Calculations on HfGaS (space group P4/nmm) with DFT-HSE06 yield a density of electronic states g(E) within roughly 0.2 eV on either side of the Fermi level of 0.245 states/eV per atom. Calculations on Ti6Mo2Cu3Ni (space group I4mm) with DFT-r2SCAN yield a V/N of 15 Å^3/atom. With DFT-r2SCAN, we obtain for ZnSnP2 (space group P-4m2) (at 8 GPa) a unit-cell parameter a of 3.889 Å, a lattice constant c of 5.460 Å, a ρ of 4.948 g/cm3, an average nearest-neighbor distance ⟨d_NN⟩ of 2.339 Å, a shortest center-to-vertex distance in the Sn coordination polyhedron of 2.458 Å and a first-shell Sn bond distance (max.) of 2.458 Å. Experiment gives ZnSnP2 (chalcopyrite, I-42d) at ambient pressure a density of 4.52 g/cm³ (298 K, X-ray). Calculations on ordered Sn0.4Ge0.2Si0.4 (space group R-3m) with MS2 yield a formation energy of 0.2 eV/atom. With DFT (LDA), we obtain for Cd2AlPN4 (space group Pmn21) a CBM effective mass of 0.29 m_0. Calculations on Ir2SbAsSe2 (space group P21) with DFT-PBEsol yield a hole effective mass (harmonic mean over directions) of 0.404 m_0, a Hill-averaged shear modulus G_H of 93.88 GPa, a modulus of elasticity (Hill average) of 235.5 GPa, a highest phonon frequency at q = 0 for the cell used in the calculation of 259.2 cm^-1, an excess enthalpy over a mechanical mixture of P213 IrSbSe and P213 IrAsSe of 28.62 meV atom⁻¹ and a ν_VRH of 0.254. With r2SCAN+SOC, we obtain for ordered In0.5Al0.5Sb0.25As0.75 (space group P-4m2) (+1.5% strain along [001], no Poisson relaxation) a calculated bandgap energy of 0.5 eV. With DFT-r2SCAN, we obtain for TaNbCo (space group Fmmm) a density of electronic states g(E) within roughly 0.2 eV on either side of the Fermi level of 0.835 states/eV per atom, an isotropically averaged Drude plasma energy of 3.567 eV and a direction-averaged resistivity scaling figure of merit (ρ_0λ) of 12.83 10⁻¹⁶ Ω m². Calculations on NiCu3 (space group Pmmm) with DFT-r2SCAN yield a density of electronic states g(E) within roughly 0.2 eV on either side of the Fermi level of 0.497 states/eV per atom and a ⟨v_F⟩ of 4.982 10⁵ m/s. With SCAN, we obtain for LaFeF6 (space group Fm-3m) (+1.6% biaxial strain in the (110) plane) a maximum site-projected spin moment of 4.307 μ_B. Calculations on Au3TaSeTe3 (space group R3m) with r2SCAN0 yield a V/N of 30 Å^3/atom. Calculations on ordered Mg0.25Cd0.25Zn0.5O (space group R3m) with DFT-PBEsol yield a c13 of 89.75 GPa, a c33 of 224.3 GPa, a c44 of 22.08 GPa, a ν_VRH of 0.386, an aggregate compressional wave velocity V_P of 5.543 km s⁻¹ and a speed of sound (shear waves, polycrystal) of 2.393 km s⁻¹.